Simulation summary

[ωB97M-V/SMD//B3LYP-D4] NH₃-mediated Zr–O bond hydrolysis in Zr(OH)₃–OZr(OH)₃ (ZrO₂ cluster model) in water, extra explicit H2O: 3, etchant: 1 mol/L, reaction type: hydrolysis (remark: this method missed its lab check; rough, as its top isn't a saddle; the metal has fewer neighbors than in many solids, so may react far more easily than its film; the metal may hold too few waters; ωB97M-V's barriers on metals are below measured ones; forms with a further bridge, which can be much lower, were left out): gas-phase electronic component of the free-energy barrier at 25 °C = 49.5 kJ/mol, solvation contribution to the Gibbs free energy of activation (implicit solvent, 25 °C) = -6.4 kJ/mol, zero-point energy contribution to the Gibbs free energy of activation at 25 °C = 3.2 kJ/mol, ΔH_therm contribution to ΔG‡(25 °C) = -3.2 kJ/mol, activation entropy term −TΔS‡ at 25 °C = 6.1 kJ/mol
[ωB97M-V/SMD//B3LYP-D4] the aqueous oxidation of the Si-Si bond of SiH(GeH3)2-SiH3 (a cluster model of SiGe) by peracetic acid, 3 further explicit waters, etchant at 1 mol/L, one-step oxidation (remark: this method missed its lab check): gas-phase electronic component of the free-energy barrier at 25 °C = 98.9 kJ/mol, solvation contribution to the Gibbs free energy of activation (implicit solvent, 25 °C) = -41.0 kJ/mol, zero-point energy contribution to the Gibbs free energy of activation at 25 °C = 0.3 kJ/mol, ΔH_therm contribution to ΔG‡(25 °C) = -1.5 kJ/mol, activation entropy term −TΔS‡ at 25 °C = 58.0 kJ/mol
[ωB97M-V/SMD//B3LYP-D4] aqueous Si(OH)₃-OSi(OH)₃ + H₃PO₄ + H₃O⁺ reaction (Si–O cleavage, SiO₂ cluster model), reactants plus 3 explicit H2O, preformed etchant complex conc. 1 M, associative mechanism (remark: this method missed its lab check): gas-phase electronic component of the free-energy barrier at 25 °C = -40.0 kJ/mol, solvation contribution to the Gibbs free energy of activation (implicit solvent, 25 °C) = 37.8 kJ/mol, zero-point energy contribution to the Gibbs free energy of activation at 25 °C = 3.2 kJ/mol, ΔH_therm contribution to ΔG‡(25 °C) = -6.0 kJ/mol, activation entropy term −TΔS‡ at 25 °C = 70.1 kJ/mol
[ωB97M-V/SMD//B3LYP-D4] Si–C scission (cluster: Si(OH)₃-CH₃, model for: low-k SiCOH, etchant: aq. HF with H₃O⁺), reactants plus 3 explicit H2O, preformed etchant complex conc. 1 M, associative mechanism (remark: this method missed its lab check): gas-phase electronic component of the free-energy barrier at 25 °C = 53.2 kJ/mol, solvation contribution to the Gibbs free energy of activation (implicit solvent, 25 °C) = 36.6 kJ/mol, zero-point energy contribution to the Gibbs free energy of activation at 25 °C = 11.2 kJ/mol, ΔH_therm contribution to ΔG‡(25 °C) = -2.9 kJ/mol, activation entropy term −TΔS‡ at 25 °C = 59.7 kJ/mol
[ωB97M-V/SMD//B3LYP-D4] the aqueous cleavage of the Si-O bond of Si(OH)3-OSiH3 (a cluster model of SiO2) by water (helped by NH4⁺), 3 further explicit waters, etchant at 1 mol/L, associative path (remark: this method missed its lab check): gas-phase electronic component of the free-energy barrier at 25 °C = 60.6 kJ/mol, solvation contribution to the Gibbs free energy of activation (implicit solvent, 25 °C) = -54.4 kJ/mol, zero-point energy contribution to the Gibbs free energy of activation at 25 °C = 19.1 kJ/mol, ΔH_therm contribution to ΔG‡(25 °C) = -7.6 kJ/mol, activation entropy term −TΔS‡ at 25 °C = 68.9 kJ/mol
[ωB97M-V/SMD//B3LYP-D4] the aqueous oxidation of the Ge-Si bond of GeH2(SiH3)-SiH3 (a cluster model of SiGe) by peracetic acid, 3 further explicit waters, etchant at 1 mol/L, one-step oxidation (remark: this method missed its lab check; ωB97M-V's barriers for Ge and SiGe are far above those from measured etch rates): gas-phase electronic component of the free-energy barrier at 25 °C = 107.0 kJ/mol, solvation contribution to the Gibbs free energy of activation (implicit solvent, 25 °C) = -45.8 kJ/mol, zero-point energy contribution to the Gibbs free energy of activation at 25 °C = -0.5 kJ/mol, ΔH_therm contribution to ΔG‡(25 °C) = -1.2 kJ/mol, activation entropy term −TΔS‡ at 25 °C = 53.4 kJ/mol
[ωB97M-V/SMD//B3LYP-D4] the aqueous cleavage of the Si-C bond of Si(OH)3-CH3 (a cluster model of a low-k organosilicate) by water, 3 further explicit waters, in pure water, associative path (remark: this method missed its lab check): gas-phase electronic component of the free-energy barrier at 25 °C = 144.5 kJ/mol, solvation contribution to the Gibbs free energy of activation (implicit solvent, 25 °C) = 6.8 kJ/mol, zero-point energy contribution to the Gibbs free energy of activation at 25 °C = 6.0 kJ/mol, ΔH_therm contribution to ΔG‡(25 °C) = -6.3 kJ/mol, activation entropy term −TΔS‡ at 25 °C = 56.9 kJ/mol
[ωB97M-V/SMD//B3LYP-D4] the aqueous cleavage of the Si-C bond of SiF3-CH3 (a cluster model of a low-k organosilicate) by acid hydrolysis with H3O⁺, no further explicit waters, etchant at 1 mol/L, direct path with no adduct (remark: this method missed its lab check; with so few waters the separated reactants lie too high, so the etchant seems too reactive): gas-phase electronic component of the free-energy barrier at 25 °C = 62.6 kJ/mol, solvation contribution to the Gibbs free energy of activation (implicit solvent, 25 °C) = 98.1 kJ/mol, zero-point energy contribution to the Gibbs free energy of activation at 25 °C = -7.3 kJ/mol, ΔH_therm contribution to ΔG‡(25 °C) = -0.3 kJ/mol, activation entropy term −TΔS‡ at 25 °C = 35.4 kJ/mol
[ωB97M-V/SMD//B3LYP-D4] F⁻-induced scission of the Si-Br bond of the halogen-etched Si model cluster SiH(SiH₃)₂-Br in water, 3 extra explicit H2O, [etchant] = 1 M, associative pathway (remark: this method missed its lab check; rough, as its top isn't a saddle): gas-phase electronic component of the free-energy barrier at 25 °C = -66.4 kJ/mol, solvation contribution to the Gibbs free energy of activation (implicit solvent, 25 °C) = 37.6 kJ/mol, zero-point energy contribution to the Gibbs free energy of activation at 25 °C = 6.6 kJ/mol, ΔH_therm contribution to ΔG‡(25 °C) = 0.4 kJ/mol, activation entropy term −TΔS‡ at 25 °C = 54.1 kJ/mol
[ωB97M-V/SMD//B3LYP-D4] the aqueous cleavage of the Ga-As bond of Ga(OH)2(H2O)-AsH2 (a cluster model of GaAs) by HF, 3 further explicit waters, etchant at 1 mol/L, a path on which the metal first binds the new group (remark: this method missed its lab check; the metal has fewer neighbors than in many solids, so may react far more easily than its film; the metal may hold too few waters; ωB97M-V's barriers on metals are below measured ones): gas-phase electronic component of the free-energy barrier at 25 °C = 111.1 kJ/mol, solvation contribution to the Gibbs free energy of activation (implicit solvent, 25 °C) = -26.1 kJ/mol, zero-point energy contribution to the Gibbs free energy of activation at 25 °C = -10.5 kJ/mol, ΔH_therm contribution to ΔG‡(25 °C) = -3.7 kJ/mol, activation entropy term −TΔS‡ at 25 °C = 9.7 kJ/mol
[ωB97M-V/SMD//B3LYP-D4] the aqueous cleavage of the Si-N bond of SiH3-NHSiH3 (a cluster model of hydrogen-rich nitride or polysilazane) by HF, 3 further explicit waters, etchant at 1 mol/L, associative path (remark: this method missed its lab check; ωB97M-V's Si-N barriers are far below those from measured etch rates): gas-phase electronic component of the free-energy barrier at 25 °C = 37.1 kJ/mol, solvation contribution to the Gibbs free energy of activation (implicit solvent, 25 °C) = -33.8 kJ/mol, zero-point energy contribution to the Gibbs free energy of activation at 25 °C = 10.2 kJ/mol, ΔH_therm contribution to ΔG‡(25 °C) = 1.3 kJ/mol, activation entropy term −TΔS‡ at 25 °C = 43.5 kJ/mol
[ωB97M-V/SMD//B3LYP-D4] aqueous In(OH)₂(H₂O)-OIn(OH)₂(H₂O) + HF + H₃O⁺ reaction (In–O cleavage, In₂O₃ cluster model), reactants plus 3 explicit H2O, preformed etchant complex conc. 1 M, incoming group attaches to the metal first (remark: this method missed its lab check; the metal has fewer neighbors than in many solids, so may react far more easily than its film; the metal may hold too few waters; ωB97M-V's barriers on metals are below measured ones; forms with a further bridge, which can be much lower, were left out): gas-phase electronic component of the free-energy barrier at 25 °C = 30.6 kJ/mol, solvation contribution to the Gibbs free energy of activation (implicit solvent, 25 °C) = 24.0 kJ/mol, zero-point energy contribution to the Gibbs free energy of activation at 25 °C = 4.7 kJ/mol, ΔH_therm contribution to ΔG‡(25 °C) = -5.2 kJ/mol, activation entropy term −TΔS‡ at 25 °C = 10.4 kJ/mol
[ωB97M-V/SMD//B3LYP-D4] aqueous cleavage of the Si-O bond of Si(OH)3-OH by F⁻ with NH4⁺, reactants plus 3 explicit H2O, preformed etchant complex conc. 1 M, associative mechanism (remark: this method missed its lab check): gas-phase electronic component of the free-energy barrier at 25 °C = -83.8 kJ/mol, solvation contribution to the Gibbs free energy of activation (implicit solvent, 25 °C) = 76.6 kJ/mol, zero-point energy contribution to the Gibbs free energy of activation at 25 °C = 6.4 kJ/mol, ΔH_therm contribution to ΔG‡(25 °C) = 0.1 kJ/mol, activation entropy term −TΔS‡ at 25 °C = 51.3 kJ/mol
[ωB97M-V/SMD//B3LYP-D4] aqueous cleavage of the Si-Cl bond of Si(OSiH3)(OH)2-Cl (a cluster model of SiO2 with leftover Cl) by HF, 3 extra explicit H2O, [etchant] = 1 M, associative pathway (remark: this method missed its lab check): gas-phase electronic component of the free-energy barrier at 25 °C = -0.4 kJ/mol, solvation contribution to the Gibbs free energy of activation (implicit solvent, 25 °C) = -14.8 kJ/mol, zero-point energy contribution to the Gibbs free energy of activation at 25 °C = 5.2 kJ/mol, ΔH_therm contribution to ΔG‡(25 °C) = -1.5 kJ/mol, activation entropy term −TΔS‡ at 25 °C = 54.5 kJ/mol
[ωB97M-V/SMD//B3LYP-D4] aqueous cleavage of the Sn-O bond of Sn(CH3)(OH)2-OSn(OH)2CH3 (a cluster model of a tin-oxo resist) by HF with H3O⁺, reactants plus 3 explicit H2O, preformed etchant complex conc. 1 M, incoming group attaches to the metal first (remark: this method missed its lab check; the metal has fewer neighbors than in many solids, so may react far more easily than its film; the metal may hold too few waters; ωB97M-V's barriers on metals are below measured ones; forms with a further bridge, which can be much lower, were left out): gas-phase electronic component of the free-energy barrier at 25 °C = 36.3 kJ/mol, solvation contribution to the Gibbs free energy of activation (implicit solvent, 25 °C) = 15.1 kJ/mol, zero-point energy contribution to the Gibbs free energy of activation at 25 °C = -6.2 kJ/mol, ΔH_therm contribution to ΔG‡(25 °C) = -1.1 kJ/mol, activation entropy term −TΔS‡ at 25 °C = 1.3 kJ/mol
[ωB97M-V/SMD//B3LYP-D4] aqueous cleavage of the Si-N bond of Si(SiH3)(NH2)2-NHSiH3 (a cluster model of silicon-rich nitride) by water (helped by H3PO4), 3 extra explicit H2O, [etchant] = 1 M, associative pathway (remark: this method missed its lab check; probably overstates the barrier, as another protonated group would leave first; ωB97M-V's Si-N barriers are far below those from measured etch rates): gas-phase electronic component of the free-energy barrier at 25 °C = 136.0 kJ/mol, solvation contribution to the Gibbs free energy of activation (implicit solvent, 25 °C) = -65.1 kJ/mol, zero-point energy contribution to the Gibbs free energy of activation at 25 °C = -10.8 kJ/mol, ΔH_therm contribution to ΔG‡(25 °C) = -3.2 kJ/mol, activation entropy term −TΔS‡ at 25 °C = 5.2 kJ/mol